First-principles data

At the r2SCAN+rVV10 level, atomic O adsorbed on fluorinated bixbyite Y2O3(111), with 3.1 bridging F per nm² (coverage 0.52 per nm²) shows a shortest bond length between an O atom of the adsorbate and an Y atom of the surface of 2.30 Å and a min d(O–O) (adsorbate–substrate) of 1.50 Å.